Calculated properties

optB86b-vdW run on MoFeGa (space group Imm2, orthorhombic), parallel spins finished: magnetic moment = 0.00 μB/atom
AM05 run on Mg₄MnCd₃S₄Te₄ (space group Cm, monoclinic), +1.5% [010] uniaxial strain finished: magnetic moment = 0.31 μB/atom
v2-sregTM run on K₃MoSe₄ (space group I-43m, cubic) finished: magnetic moment = 0.12 μB/atom
LDA run on VSi₂ (vanadium disilicide) (space group Fm-3m, cubic) finished: magnetic moment = 0.00 μB/atom
WC run on VFePdNi (space group P2/m) finished: magnetic moment = 0.60 μB/atom
vdW-DF-cx run on rhombohedral bismuth ferrite, strained +3.6% in shear between [0001] and [11-20] finished: magnetic moment = 0.00 μB/atom; vs measured: BiFeO3 (perovskite): saturation moment per atom 0.01 μB (in a saturating field, 5 K, weak ferromagnetism of canted antiferromagnet, epitaxial film, SQUID magnetometry)
LDA (VWN) run on FePtSe (space group P-3m1, trigonal) finished: magnetic moment = 0.80 μB/atom
LDA run on RuIr2Co (space group Pmmm), spins up-up-down finished: magnetic moment = 0.00 μB/atom
r2SCAN run on RuFe₃Al₄ (space group P4/mmm, tetragonal) (remark: doubtful: it relaxed to a cell whose proportions differ from the given one's by over 8%) finished: magnetic moment = 0.74 μB/atom
r2SCAN run on Co2Ni2GeSi (space group P4mm) finished: magnetic moment = 0.29 μB/atom
HSE06 run on KMnVF₆ (space group P312, trigonal) finished: magnetic moment = 0.78 μB/atom
TASK run on VPtSe₃Te (space group Pm, monoclinic) finished: magnetic moment = 0.16 μB/atom
r2SCAN run on Pb₂FeNbO₆ (space group Fm-3m, cubic), in the Pb₂AlNbO₆ lattice finished: magnetic moment = 0.50 μB/atom
PBEsol run on Fe2TeS6 (space group P42/mnm), at 10 GPa finished: magnetic moment = 0.28 μB/atom
TASK run on RbCrSe₂O₈ (space group P-3, trigonal), collinear up-up-down state finished: magnetic moment = 0.08 μB/atom
PBEsol run on CrPt₂In (space group P4/mmm, tetragonal), biaxial ε∥ = +1.2%, (001) plane finished: magnetic moment = 0.00 μB/atom